Simulation summary

Formula & Symmetry & Case & Theory & Remark & Result \\
\hline
isolated Bi adatom on an unsupported 1T-SnSe2 monolayer & - & - & r²SCAN+rVV10+SOC & a shallow level, mostly set by the cell's size; depends on the cell's size; such values missed their lab check & (+/0) CTL above the VBM 0.74 eV; (+/0) CTL below the CBM 0.34 eV; ε(+1/0) − E_vac -5.55 eV \\
slab model of the monoclinic HfO2 (-111) surface (P21/c, free-standing, 6 cation layers) & - & bare, doped with 1 Ta for Hf and 1 N for O per 44 Å² cell, dopants in the second cation layer & LDA on r²SCAN+rVV10 geometries & the same calculation in r2SCAN+rVV10 missed its lab check & segregation energy from the film's middle (negative if favorable) -0.231 eV per Ta \\
gas-phase dissociative ionization e⁻ + Rh(iPr-amd)(CO)2 → Rh(CO)2⁺ + iPr-amd + 2 e⁻ & - & iPr-amd: N,N'-diisopropylacetamidinato & PBE0-D3(BJ)//ωB97X-D3(BJ) & not checked against measurements; a ground state's spin is unsure & Eth (thermochemical, 0 K) 11.75 eV \\
amorphous Si3N4 with 4.3 NH2 and 4.3 NH per 100 Å² of surface & - & HfCl4 adsorbed on a full inhibitor layer of 1,2,4-triazole (bound by triazole + NH2* → C2H2N3* + NH3; 3.4 per nm²), less one molecule per cell,, 1.16 nm² cell & transition-state theory on rev-vdW-DF2//r²SCAN+rVV10 & not checked against measurements; one patch of a glass that a learned potential made; the slab has a lower form; with estimated vibrations & molecular desorption activation energy from the local Arrhenius slope at 250 °C 1.79 eV; log10(k_des/s⁻¹) for molecular desorption at 150 °C -4.5; log10(k_des/s⁻¹) for molecular desorption at 250 °C -0.4; log10(k_des/s⁻¹) for molecular desorption at 350 °C 2.3 \\
slab model of the monoclinic ZrO2 (001) surface (P21/c, free-standing, 6 cation layers) & - & with 2 × (O added as a peroxide) on each face per 27 Å² cell & HSE06 on r²SCAN+rVV10 geometries & not checked against measurements; the k-mesh can miss a band edge & Eea relative to the bulk conduction-band edge (mean of both sides) 4.42 eV \\
Ni & No. 225 & Cd solute atom at the (111) surface, unreconstructed, with the B step (close-packed, with a triangular microfacet), on the vicinal (332) surface with terraces 11.3 Å wide, one Cd per 7.3 Å of step, with Cd attached to the step as an adatom & DFT-PBEsol & converged only to about 0.04 eV & work-function shift Δφ with respect to the clean surface -0.25 eV \\
a-HfO2 between two TaN(001) contacts & - & O atom (bonded to 5 Hf at 2.24 to 2.70 Å; 4.3 Å into the amorphous HfO2 from the electrode's outer plane) in a stack & LAK ΔSCF on r²SCAN geometries & atoms' shifts narrowly missed their lab check; one small model of the interface; the oxide's binding energies are probably too high & O 1s core-level binding energy referenced to EF and calibrated against one experimental peak 531.40 eV \\
neutral Mo atom interacting with a neutral Ba atom in vacuum & - & lowest electronic state found, relative to the separate atoms & scalar-relativistic ωB97M-V & not checked against measurements & V(r = 1.4 Å) 50.32 eV; V(r = 1.5 Å) 32.19 eV; V(r = 1.6 Å) 20.28 eV; V(r = 1.8 Å) 7.387 eV; V(r = 2 Å) 2.256 eV; V(r = 2.2 Å) 0.706 eV \\
initially bare amorphous HfO2, after adsorbing 15.1 HF per nm² & - & removal of one surface atom as HfF4(g), 1.20 nm² cell & r²SCAN+rVV10 & not checked against measurements; a rebuilt layer, which a real surface needn't reach; an upper bound; one patch of a glass that a learned potential made & ΔE_rem (minimum over sites found, any ligands supplied by the surface) 3.11 eV \\
the gas-phase reaction TaF4(OiPr) → TaF4(OH) + propene & - & - & transition-state theory on ωB97M(2)//PBE0-D3(BJ) & not checked against measurements & decadic logarithm of k∞ in s⁻¹ at a temperature of 200 °C -6.7; decadic logarithm of k∞ in s⁻¹ at a temperature of 300 °C -3.2; decadic logarithm of k∞ in s⁻¹ at a temperature of 400 °C -0.8 \\
amorphous Ga-Zn oxide (Ga:Zn = 5:1) & - & O atom (bonded to 3 Ga at 1.87 to 1.98 Å), defect-free, quenched sample 1 & LAK on r²SCAN geometries & such values missed their lab check; a learned potential made the glass & ¹⁷O NMR quadrupolar coupling parameter C_Q 3.57 MHz \\
gaseous dimethoxydimethylsilane (SiMe2(OMe)2) & - & C atom (bonded to 3 H and Si; one of 2 alike), isolated molecule & r²SCAN+rVV10 & - & r(C-H) 1.09 Å; r(C-Si) 1.85 Å \\
surface site with coordination number 5 on α-AlF3(01-12) & - & reaction Al(hfac)* + 2 F* → Al vacancy + AlF2(hfac)(g) at a top Al atom (originally bonded to 5 F), 1.92 nm² cell & rev-vdW-DF2//r²SCAN+rVV10 & not checked against measurements & desorption energy of the volatile etch product 4.82 eV \\
monoclinic (P21/c) HfO2 with Ga on 12.5% of the cation sites and Nb on 12.5% of the cation sites & - & stress-free, one quasi-random Hf24Ga4Nb4O64 cell & r²SCAN+rVV10 & - & average Bader charge per Ga atom 2.03 e; average Bader charge per Hf atom 2.72 e; average Bader charge per Nb atom 2.88 e; average Bader charge per O atom -1.33 e \\
amorphous InGaZnO4 with a low mass density of 5.53 g cm⁻³ & - & Ga atom (bonded to 4 O; 3.95 Å from the defect) at interstitial H (charge +1; as a hydroxyl; nearest metals Zn at 2.4 Å, Ga at 2.5 Å, Ga at 2.5 Å, In at 2.6 Å and In at 3.0 Å) & HSE06 on r²SCAN geometries & such values missed their lab check; a learned potential made the glass & C_Q(⁷¹Ga) -19.4 MHz \\
CsCl-type IrAl(110) with an ordered adlayer of one H atom per primitive surface cell & - & primitive surface cell & PBEsol+SOC + Boltzmann transport & the same calculation in r2SCAN missed its lab check on pure metals; the layer's order was imposed; the layer has no moiré or disorder to scatter from & degree of diffuse electron scattering, 1 - p (0 when purely specular) 0.187; Δρ·d per surface, thick-film limit, averaged over current directions 8.12 μΩ cm nm; (ρ_film − ρ0)·t/2 for a thick film with two identical surfaces, j ∥ [001] 0.76 μΩ cm nm; (ρ_film − ρ0)·t/2 for a thick film with two identical surfaces, j ∥ [1-10] 15.77 μΩ cm nm \\
Σ33 (118)[1-10] symmetric tilt grain boundary in fcc Cu & - & - & DFT (r2SCAN) & this method missed its lab check; may include another fault beside the boundary; a lower structure may exist; may depend on the cell's size & EGB 0.693 J m-2; Vxs/A 0.09 Å \\
organosilicate glass (SiCOH) with one methyl group to three Si (modelled as Si30C10O55H30) & - & reaction Si-CH3 + HF → Si-F + CH4 of one molecule with one Si-CH3 bond, at one 1.84 Å bond picked for a low transition state, with the attacked Si bonded to 3 O and 1 C, and the leaving C to 3 H and 1 Si at angles of 110°, 111° and 112° to the bond & r²SCAN on r²SCAN+rVV10 geometries & barely checked against measurements; the glass is a bond-switching model; probably about 0.2 eV too low, to judge by coupled cluster on molecules & reaction barrier measured from the free molecule and the empty glass 1.34 eV; reaction barrier measured from the molecule's most stable state beside the bond 1.65 eV \\
B_Sc defect in the topmost plane of the Sc-terminated (010) surface of ScSi & - & axes c < a < b, B relaxes off the site & rev-vdW-DF2 & - & vertical position of B above the clean surface's outermost atoms -0.73 Å; displacement Δr of B from its nominal lattice site 1.47 Å; d_min(B–Si) 1.97 Å; Bader net atomic charge Q(B) -1.68 e; maximal displacement magnitude among host atoms 0.45 Å \\
HfSiO4 & No. 141 & complex formed by a Si antisite on the Hf site and H in an interstitial position, charge +1, C1 symmetry & HSE06 at r²SCAN's lattice & - & d(H–O) at the defect 0.991 Å; H···O distance from the defect H atom to the nearest acceptor it points toward 1.757 Å \\
Si adatom on Mo/Si-terminated A15 Mo3Si(211) & - & ideal cut, lowest-energy termination & PBEsol + transition-state theory with r²SCAN vibrations & the same calculation in r2SCAN missed its lab check on pure metals' adatoms; this ideal face wouldn't be stable in equilibrium & base-10 logarithm of the defect diffusion coefficient (cm²/s) across [01-1] at 300 °C -10.5 \\
Ir & Fm-3m & Ge on Ir's site at the intrinsic stacking fault on (111) & DFT (r2SCAN) & not checked against measurements & ΔE_seg (site adjacent to the fault plane, nearest position, negative = segregation favored) -0.268 eV \\
wurtzite BeO & No. 186 & Ru in an interstitial position, in the growth that favours it most, with chemical potentials relative to the elements of 0 eV for Ru & r²SCAN with HSE06 band edges & a lower state may be missing; an unsure finite-size correction; not checked against measurements & formation energy at the VBM for charge state +5 0.01 eV; formation energy at the VBM for charge state +4 0.10 eV; formation energy at the VBM for charge state +3 0.67 eV; formation energy at the VBM for charge state +2 2.51 eV; formation energy at the VBM for charge state -3 36.65 eV; formation energy at the VBM for charge state -4 44.56 eV \\
non-crystalline In–Ga–Zn oxide with [In]:[Ga]:[Zn] = 1:3:6 & - & O atom (bonded to 2 Ga and 2 Zn; 3.07 Å from the defect) at an O vacancy holding one H (charge -1; as H on metal; the missing O was bonded to 1 In, 2 Ga and 1 Zn; nearest metals Ga at 1.7 Å, Ga at 1.7 Å, Zn at 1.9 Å, In at 2.6 Å and Ga at 3.2 Å) & DFT (r2SCAN) & such values missed their lab check; a learned potential made the glass; metals trap two of the electrons, and in HSE06 such forms are almost never as stable as charge +1 & ¹⁷O NMR quadrupolar coupling parameter C_Q 2.65 MHz; electric-field-gradient (EFG) asymmetry η 0.81 \\
glassy Ga2O3 & - & O atom (bonded to 3 Ga; 3.86 Å from the defect) at interstitial H (charge +1; as a hydroxyl; nearest metals Ga at 2.4 Å, Ga at 2.5 Å, Ga at 2.6 Å, Ga at 2.7 Å and Ga at 3.2 Å) & DFT (r2SCAN) & such values missed their lab check; a learned potential made the glass & ¹⁷O NMR quadrupolar coupling parameter C_Q 4.49 MHz; electric-field-gradient (EFG) asymmetry η 0.53 \\
gas-phase reaction MoOF4 + SiH3NHSiH3 → MoO(N(SiH3)2)F3 + HF & - & second reactant: a molecular model of an imide bridge; surface modeled: silicon nitride & CCSD(T)//ωB97X-D3(BJ) & not checked against measurements & ΔrH(298 K) 15.1 kJ mol⁻¹ \\
cyclo[C(CHCH2)CHCHCHCH] adsorbed on Rh(211) & - & - & r²SCAN+rVV10//rev-vdW-DF2 & the same calculation in rev-vdW-DF2 missed its lab check; the slab's lower magnetic state isn't used & formation energy ΔEf with respect to gaseous CH4 and H2 5.43 eV \\
amorphous In-Ga-Zn oxide (In:Ga:Zn = 4:2:3) & - & O atom (bonded to 1 Ga and 3 Zn at 1.90 to 2.14 Å), defect-free, quenched sample 1 & HSE06 on r²SCAN geometries & such values missed their lab check; a learned potential made the glass & ¹⁷O NMR quadrupolar coupling parameter C_Q 3.72 MHz \\
monoclinic P21/c HfO2 co-doped with Lu (6.25%) and Ta (6.25%) on the cation sublattice & - & stress-free, one quasi-random Hf28Lu2Ta2O64 cell & DFT (r2SCAN) & not checked against measurements & ⟨ε∞⟩ 4.58 \\
amorphous Al2O3 with 7.2 OH per nm² & - & bis(ethylcyclopentadienyl)ruthenium adsorbed, 1.11 nm² cell, gas at 10 Pa & transition-state theory on optB88-vdW//r²SCAN+rVV10 & not checked against measurements; includes a surface proton's move; one patch of a glass that a learned potential made; the slab has a lower form & log10(equilibrium coverage) of the molecularly adsorbed species at 250 °C, as a fraction of sites and with reactions neglected -1.9 \\
HBr adsorbed on the clean Ta(110) surface & - & coverage 0.81 per nm², intact & rev-vdW-DF2 & the same calculation in r2SCAN+rVV10 missed its lab check; at best metastable, as a reacted form is lower in r2SCAN+rVV10 & Ead (negative values indicate attraction to the surface) -0.35 eV \\
gas-phase dissociative electron attachment e⁻ + SiCl3(OSiMe3) → SiCl3⁻ + OSiMe3 & - & - & ωB97M-V//ωB97X-D3(BJ) & not checked against measurements & Eth (thermochemical, 0 K) 2.89 eV \\